Computed values

crystal	functional	remark	k_hop,down per path (T = 25 °C) [s⁻¹]	k_hop,down per path (T = 100 °C) [s⁻¹]	k_hop,down per path (T = 250 °C) [s⁻¹]	k_hop,down per path (T = 400 °C) [s⁻¹]
Mn monomer at a close-packed step on Au(100)	transition-state theory on r2SCAN+rVV10	this method missed its lab check on barriers	0.00025	0.47	2500	290000
single Bi atom adsorbed at the B step edge (triangular microfacet) of Ag(111)	transition-state theory on PBEsol with r2SCAN+rVV10's prefactor	the same calculation in r2SCAN+rVV10 missed its lab check on barriers	2.9	610	270000	8e+06
a single Ag adatom at an A step (with a square microfacet) of Pt(111)	transition-state theory on r2SCAN+rVV10 with PBEsol's prefactor	this method missed its lab check on barriers; the slab's magnetism may be an artefact	4.7e+07	3.8e+08	4e+09	1.5e+10
single Sn atom adsorbed at the B step edge (triangular microfacet) of Ti(0001)	transition-state theory on PBEsol	the same calculation in r2SCAN+rVV10 missed its lab check on barriers; the adatom is metastable, as it's lower once it enters or rearranges the surface; a lower route may have been missed	6.8e-07	0.0030	44	8900
single Mo atom adsorbed at an A-type, square-microfaceted step of Pd(111)	transition-state theory on PBEsol	the same calculation in r2SCAN+rVV10 missed its lab check on barriers; the adatom is metastable, as it's lower once it enters or rearranges the surface; functionals disagree on its spin	2.4e-09	4.6e-05	3.4	1700